DFT results

| compound | symmetry | method | enthalpy of formation [eV atom⁻¹] |
|---|---|---|---|
| Cs<sub>2</sub>VCl<sub>5</sub>Br | #107 | PET-OMat-S (machine-learned potential) | -1.73 |
| MnPtGe | #194 | r2SCAN meta-GGA | -0.45 |